DFT results

Calculations on a complex of hydrogen in an interstitial position and a hafnium monovacancy (H_i–V_Hf) in ferroelectric orthorhombic HfO2 with DFT (r2SCAN) yield a metastable transition level above valence band (-1/-2) of 0.92 eV and a metastable transition level above valence band (-2/-3) of 0.71 eV.

Calculations on Nb on Zr's site next to Sr on Zr's site in monoclinic ZrO2 (P21/c) with hybrid DFT (HSE06) yield a metastable transition level above valence band (0/-1) of 0.94 eV and a metastable transition level below conduction band (0/-1) of 4.26 eV.